{"compound": "Cu3Rh2", "space_group": "#166", "system": "(0001) biaxial strain, ε = +1.5%", "method": "r2SCAN+SOC", "electronic density of states near the Fermi level (within about 0.2 eV) [states/eV per atom]": 0.875, "strain energy per atom [meV atom⁻¹]": 6.693, "mean in-plane normal stress in the tension-positive convention [GPa]": 5.373}
{"compound": "Pb2RbCsBr6", "space_group": "#31", "method": "LDA", "mean atomic volume [Å3/atom]": 33.3}